DFT results

Task: estimate the ωB97M(2)//PBE0-D3(BJ) result for the gas-phase reaction ZrEtCl3 → ZrHCl3 + C2H4 (remark: not checked against measurements; the saddle lies below the separated products).
Answer: ΔH‡_298K for a single step 120.5 kJ/mol

Task: estimate the DD-RSH-CAM result for the Be_B defect in Al7BN8 in No. 8 (an ordered alloy) (remark: a lower state may be missing; a charge may not be stable; this method missed its lab check).
Answer: (+/0) charge transition level above the VBM 0.00 eV and (+/0) charge transition level below the CBM 5.91 eV

Task: estimate the HSE06 ΔSCF on r²SCAN geometries result for an In atom (with a share of the trapped electrons; neighbours O at 2.16, 2.18, 2.18 and 2.34 Å; nearest metal Zn at 2.57 Å; 2.91 Å from the defect) at interstitial H (charge -1; as a hydroxyl; nearest metals Ga at 2.4 Å, Zn at 2.5 Å, Ga at 2.7 Å, In at 2.9 Å and Zn at 3.0 Å) in amorphous InGaZnO4 of low density (5.53 g/cm³) (remark: not checked against measurements; a learned potential made the glass; metals trap two of the electrons, and in HSE06 such forms are almost never as stable as charge +1; includes a lasting rearrangement of the glass; without the cell's charged background, about 0.2 eV higher per unit of positive charge).
Answer: indium 3d core-level binding energy minus its mean value in the film without defects -0.82 eV

Task: estimate the transition-state theory on r²SCAN+rVV10 result for the reaction WF6 → WF5* + F* at a full inhibitor layer of aniline (bound by aniline → C6H6N* + ½ H2; 4.5 per nm²), less one molecule per cell, on pristine (100) surface of TiN (1.78 nm² cell, gas at 10 Pa) (remark: not checked against measurements; from a constrained structure, not a true saddle; the rate leaves out the wait in a deeper state, so may be far too fast; the top may be a constrained point on the way into the layer; with estimated vibrations).
Answer: log10 of the reverse rate constant in s⁻¹ at 400 °C -11.2 and log10 of the reaction probability per surface collision at 400 °C -0.9

Task: estimate the harmonic transition-state theory on optB88-vdW//rev-vdW-DF2 result for the reaction MoBr4* + H* → MoBr3* + HBr* on Si-terminated Mo3Si(110) (remark: the same calculation in rev-vdW-DF2 missed its lab check on barriers; probably too high; only an estimate, as no saddle converged).
Answer: log10 of the forward rate coefficient in s⁻¹ per surface site at 200 °C, for unit coverages of the reactants 3.0, log10 of the forward rate coefficient in s⁻¹ per surface site at 300 °C, for unit coverages of the reactants 5.2, log10 of the forward rate coefficient in s⁻¹ per surface site at 400 °C, for unit coverages of the reactants 6.8 and log10 of the reverse rate constant in s⁻¹ at 300 °C, per site at unit coverages 7.3

Task: estimate the DD-PBE0 on HSE06 geometries result for the V_O–Al_Si center in quartz (O2Si) in No. 154 (charge 0, spin 1/2, about C1 symmetry, nucleus: O with 1 Si at 1.60 Å and 1 Al at 1.69 Å, 3.93 Å from the atom with the most spin) (remark: this charge is never the stable one).
Answer: ¹⁷O hyperfine coupling (Axx + Ayy + Azz)/3 -13.8 MHz, ¹⁷O dipolar hyperfine coupling T (A∥ = a_iso + 2T) -2.16 MHz, e²qQ/h for ¹⁷O -4.09 MHz and Voronoi spin population of the atom 0.016 electrons

Task: estimate the PBEsol ΔSCF on r²SCAN+rVV10 geometries result for a C atom (in C5O5W; bonded to O and W, and to 3 Mo of the surface; one of 3 alike) of the adsorbed product of the step W(CO)6 → W(CO)5* + CO* on clean Mo(110) (coverage 0.89 per nm²) (remark: its lab check passed, but had no case like this; the product may have lower forms).
Answer: C 1s core-level binding energy (CLBE, Fermi-level reference, aligned to one measured peak) 284.83 eV

Q: What does r²SCAN+rVV10 give for boron-doped wurtzite AlN (16.7% of cation sites) ((0001) film at +2% biaxial strain, one quasi-random Al40B8N48 cell) (remark: not checked against measurements)?
A: The clamped static relative permittivity perpendicular to the c axis is 10.22 and the static dielectric tensor component ε33 at fixed strain is 10.24.

Task: estimate the HISS result for interstitial O in non-crystalline In-Zn oxide of metal ratio In:Zn = 2:1 (at a site where it rests at charge 0 as a peroxide ion, with O bonded to In at 2.07 Å, In at 2.37 Å, and O bonded to Zn at 2.02 Å, In at 2.26 Å, In at 2.28 Å) (remark: a learned potential made the glass; not checked against measurements, and a related check on crystals missed; a single hole may be bound too weakly; one site in one model; includes a lasting rearrangement of the glass).
Answer: (0/-) charge transition level below the CBM 0.48 eV, (-/2-) charge transition level below the CBM 1.86 eV, (0/-) charge transition level above the VBM 2.28 eV and (-/2-) charge transition level above the VBM 0.89 eV

Q: What does RPBE + Boltzmann transport with electron-phonon scattering give for MoSi2-type Ni2Ta (remark: the same calculation in r2SCAN missed its lab check; the lattice has imaginary phonons at 295 K in one or more functionals)?
A: The phonon-limited electrical resistivity along a at 295 K is 17.4 μΩ-cm, the phonon-limited electrical resistivity along c at 295 K is 20.1 μΩ-cm, the electron-phonon resistivity ρe-ph at 295 K (inverse of the orientationally averaged conductivity) is 18.2 μΩ-cm and the electron mean free path λ at 295 K, from the ρλ product and the phonon-limited resistivity is 7.51 nm.

Task: estimate the DFT-r2SCAN result for an extra O atom at the dangling bond of a Si atom bound to three C atoms near the interface of SiO2 on the (0001) and (000-1) faces of 4H-SiC (0.8 Å into the 4H-SiC from interface 1, the Si face, (0001), of 4H-SiC against SiO2) (remark: one site in one model; a metastable level in HSE06; a lower structure may be missing; the passivant also bonds to other atoms; the defect moves or rebonds away from this site; the same calculation in HSE06 missed its lab check).
Answer: position of the +1/0 charge transition level relative to the valence-band maximum of 4H-SiC 0.18 eV

Task: estimate the DFT-r2SCAN result for the C_Si–Al_Si center in Si (charge -1, C3v symmetry, local vibrational mode: the highest of 2, 2-fold degenerate).
Answer: mode frequency (harmonic) 632 cm-1, harmonic vibrational frequency (64-site supercell, single k-point) 623 cm-1 and vibrational frequency in the harmonic approximation with the defect's C labelled as ¹³C rather than ¹²C 612 cm-1

Task: estimate the ωB97X-D3(BJ) result for an intermediate of the gas-phase protolysis Ru(EtCp)(dmpd) + HI → Ru(EtCp)I + Hdmpd (singlet, whose only reacting bonds are the old Ru-C and the new H-C; Hdmpd: 2,4-dimethyl-1,3-pentadiene, dmpd: 2,4-dimethylpentadienyl).
Answer: S − S(separated reactants) at 298 K and 1 bar -149.8 J/(mol K), d(Ru–H) of the additional bond between the reactants 1.83 Å, Mayer bond index of the additional Ru–H bond joining the two reactants 0.25 and Hirshfeld charge of the first reactant fragment 0.61 e

Q: What does harmonic transition-state theory on optB88-vdW//rev-vdW-DF2 give for the reaction CH3CHCH2* → CH3CHCH* + H* on Si-terminated tetragonal MoSi2(112) (remark: the same calculation in rev-vdW-DF2 missed its lab check on barriers; the surface itself rearranges)?
A: The log10(kf/s⁻¹) at 200 °C is 1.1, the log10(kf/s⁻¹) at 300 °C is 3.2, the log10(kf/s⁻¹) at 400 °C is 4.6, the log10 of the reverse rate constant in s⁻¹ at 300 °C, per site at unit coverages is 0.9 and the log10 of the reactive sticking coefficient at 300 °C is -4.2.

Task: estimate the CCSD(T) with measured sublimation enthalpies and rev-vdW-DF2's formation energy of the solid result for the reaction 3/2 [RhCl(PF3)2]2(g) + 11/2 SiH4(g) → Rh3Si4(s) + 6 PF3(g) + 3/2 SiCl2(g) + 11 H2(g).
Answer: change in enthalpy on reaction, ΔH, at 298 K -3.28 eV

Q: What does ωB97M(2)//PBE0-D3(BJ) give for the gas-phase reaction Si(nPr)(OMe)3 + H2O → Si(nPr)(OH)(OMe)2 + MeOH (remark: not checked against measurements)?
A: The enthalpy of reaction at 298 K is 1.8 kJ/mol.

Q: What does DFT-HSE06 give for wurtzite AlN with Y on 16.7% of the cation sites, with the dopants confined to every second basal plane (stress-free, Al40Y8N48 cell)?
A: The c-axis longitudinal speed of sound under open-circuit conditions is 9.38 km/s.

Q: What does transition-state theory on r²SCAN+rVV10 give for tricarbonyl(1,3-cyclohexadiene)ruthenium adsorbed on clean (001) surface of C54-type TiSi2 (1.57 nm² cell, gas at 10 Pa) (remark: not checked against measurements; includes a rearrangement of the surface; the adsorbed molecule has a nearly broken bond; the slab has a lower form)?
A: The log10 of the equilibrium site occupancy (fraction of sites) by the intact molecule at 250 °C, neglecting reactions is 0.0.

Task: estimate the DFT-HSE06 result for tungsten atom replacing platinum in a free-standing 1T-PtSe2 monolayer (remark: such values missed their lab check).
Answer: (+/0) charge transition level above the VBM 0.67 eV, (+/0) charge transition level below the CBM 1.31 eV, position of the +1/0 defect transition level relative to E_vac -5.47 eV, (0/-) charge transition level above the VBM 1.52 eV, (0/-) charge transition level below the CBM 0.45 eV and position of the 0/-1 defect transition level relative to E_vac -4.61 eV

Q: What does PBE0-D3(BJ)/SMD//B3LYP-D4 give for the hydrolysis of the Ge-H bond of GeH(SiH3)(OH)-H (SiGe cluster model) in water (3 further explicit waters, in pure water, direct path with no adduct) (remark: this method missed its lab check; ωB97M-V's barriers for Ge and SiGe are far above those from measured etch rates)?
A: The activation free energy at 25 °C (largest rise from the reactants or any earlier minimum) is 148.3 kJ/mol and the log10 of the Eyring rate constant per bond (s⁻¹) in pure water at 25 °C is -13.2.

Q: What does harmonic transition-state theory on RPBE//rev-vdW-DF2 give for the reaction CNH* → CN* + H* on Si-terminated tetragonal WSi2(112) (remark: the surface itself rearranges)?
A: The log10(kf/s⁻¹) at 200 °C is 7.5, the log10(kf/s⁻¹) at 300 °C is 8.7 and the log10(kf/s⁻¹) at 400 °C is 9.6.

Task: estimate the DFT-HSE06 result for the Fe_i defect in zincblende AlP (remark: a lower state may be missing; this method missed its lab check on levels).
Answer: no-phonon line energy for electron trapping by the defect in charge state +2 1.63 eV, lattice relaxation energy for electron capture by the +2 charge state 0.21 eV, average phonon energy for electron capture in charge state +2 45 meV, S (Huang–Rhys, lower bound) for e⁻ capture at q = +2 4.6, classical electron capture barrier ΔEb (initial charge +2) 2.43 eV and emission maximum assuming radiative electron capture by a center of charge +2 1.42 eV

Q: What does rev-vdW-DF2 give for XeF2 adsorbed on Ru(0001) bearing a monolayer H overlayer in fcc hollows (coverage 0.99 per nm², reacted: split into Xe (unbound), F (on Ru) and HF (with H from the surface, unbound), 2 Xe-F bonds opened) (remark: not checked against measurements; other products may be lower)?
A: The energy change on reactive adsorption of the gas-phase molecule (negative if exothermic) is -3.66 eV.

Q: What does r²SCAN+rVV10 give for the reaction O-H* + HfI4 → O-HfI3* + HI at a full inhibitor layer of trimethoxy(propyl)silane (bound by Si(nPr)(OMe)3 + H* → SiC5H13O2* + CH4O; 2.5 per nm²) on amorphous HfO2 with 6.7 OH per nm² (1.19 nm² cell) (remark: not checked against measurements; one patch of a glass that a learned potential made)?
A: The energy of the adsorbed products relative to the separated reactants is -0.81 eV.